formula; case; method; remark; result
glassy (TiO2)0.774(Ta2O5)0.075(TeO2)0.151; -; r2SCAN with HSE06's shift; a learned potential made the glass; "calculated Tauc gap 3.860 eV; n at 633 nm 2.343"
Hf-Y-Al-La-O-N glass (cation ratio Hf:Y:Al:La = 59:27:9:5, N/(N+O) = 0.12); -; r2SCAN; a learned potential made the glass; static dielectric constant 19.945
amorphous LaAlO3; C on O's site, mean over sites; HSE06; "this method missed its lab check; a learned potential made the glass; only 1 of 6 sites gave a value"; "vertical trap level above the valence band edge for q = 0 → -1 4.20 eV; E_C − E_t, vertical transition 0 → -1 1.12 eV"
glassy (SiO2)0.65(ZnO)0.35; -; r2SCAN+rVV10; a learned potential made the glass; "specific heat capacity in the harmonic approximation at 500 K 0.798 J/(g K); specific heat capacity in the harmonic approximation at 600 K 0.842 J/(g K)"
glassy Te90Sn10; -; r2SCAN+rVV10; a learned potential made the glass; "gravimetric density 5.828 g/cm³; modulus of elasticity 18.951 GPa; ⟨CN⟩ 2.532; average bond distance 2.902 Å; energy of formation ΔE_f 0.065 eV per atom"
glassy (Nb2O5)0.2(Ta2O5)0.179(TiO2)0.193(TeO2)0.428; -; r2SCAN with HSE06's shift; a learned potential made the glass; "calculated Tauc gap 3.969 eV; n at 633 nm 2.165"
glassy O60Sr20Ti20; Ag in an interstitial position; HSE06; "this method missed its lab check; a learned potential made the glass; often inside a band"; "std. dev. over sites, vertical level vs. VBM, +2 → +3 0.21 eV; std. dev. over sites, vertical level vs. VBM, +1 → +2 0.24 eV; std. dev. over sites, vertical level vs. VBM, 0 → -1 0.25 eV"
glassy (ZnO)0.72(GeO2)0.28; -; r2SCAN+rVV10; "a learned potential made the glass; this method failed its lab check; its conductivities tend to be low"; "Allen–Feldman thermal conductivity κ_AF at T = 100 K 0.437 W/m·K; Allen–Feldman thermal conductivity κ_AF at T = 150 K 0.548 W/m·K; Allen–Feldman thermal conductivity κ_AF at T = 200 K 0.617 W/m·K; Allen–Feldman thermal conductivity κ_AF at T = 250 K 0.663 W/m·K; Allen–Feldman thermal conductivity κ_AF at T = 400 K 0.734 W/m·K; Allen–Feldman thermal conductivity κ_AF at T = 500 K 0.756 W/m·K"
amorphous Ge26Si18Se37Te19; -; r2SCAN+rVV10; "a learned potential made the glass; this method failed its lab check; its conductivities tend to be low"; "Allen–Feldman thermal conductivity κ_AF at T = 100 K 0.135 W/m·K; Allen–Feldman thermal conductivity κ_AF at T = 150 K 0.143 W/m·K; Allen–Feldman thermal conductivity κ_AF at T = 200 K 0.147 W/m·K; Allen–Feldman thermal conductivity κ_AF at T = 250 K 0.149 W/m·K; Allen–Feldman thermal conductivity κ_AF at T = 400 K 0.152 W/m·K; Allen–Feldman thermal conductivity κ_AF at T = 500 K 0.153 W/m·K"
amorphous Ge15Te85; -; r2SCAN+rVV10; a learned potential made the glass; "specific heat capacity in the harmonic approximation at 100 K 0.173 J/(g K); specific heat capacity in the harmonic approximation at 150 K 0.191 J/(g K); specific heat capacity in the harmonic approximation at 200 K 0.198 J/(g K); specific heat capacity in the harmonic approximation at 250 K 0.202 J/(g K); specific heat capacity in the harmonic approximation at 300 K 0.204 J/(g K); specific heat capacity in the harmonic approximation at 400 K 0.206 J/(g K)"
glassy B0.64Si0.19Al0.17O1.48N0.08; -; r2SCAN+rVV10; a learned potential made the glass; "longitudinal elastic wave speed 4.92 km s⁻¹; transverse elastic wave velocity 2.78 km s⁻¹"
glassy Ge31Se57S12 (at.%); -; r2SCAN+rVV10; "a learned potential made the glass; this method failed its lab check; its conductivities tend to be low"; "Allen–Feldman thermal conductivity κ_AF at T = 100 K 0.135 W/m·K; Allen–Feldman thermal conductivity κ_AF at T = 150 K 0.145 W/m·K; Allen–Feldman thermal conductivity κ_AF at T = 200 K 0.149 W/m·K; Allen–Feldman thermal conductivity κ_AF at T = 250 K 0.152 W/m·K; Allen–Feldman thermal conductivity κ_AF at T = 400 K 0.155 W/m·K; Allen–Feldman thermal conductivity κ_AF at T = 500 K 0.155 W/m·K"
glassy Ga11Ge40Se49 (at.%); -; r2SCAN+rVV10; a learned potential made the glass; "mean Z*_Ga 2.60 e; mean Z*_Ge 1.76 e; mean Z*_Se -2.06 e"
glassy Ge37Sb25S38 (at.%); -; r2SCAN with HSE06's shift; "a learned potential made the glass; this method failed a lab check: Tauc gap, between like materials"; calculated Tauc gap 0.808 eV
glassy Si0.73Al0.27O0.61N0.84; -; r2SCAN with HSE06's shift; a learned potential made the glass; "calculated Tauc gap 5.057 eV; n at 633 nm 1.857"
glassy Mg0.45Si0.4Ta0.15O1.44N0.12; -; a learned potential; -; "specific mass 3.785 g/cm³; atomic density (N) 78.784 atoms/nm³; mean cation co-ordination number 4.618"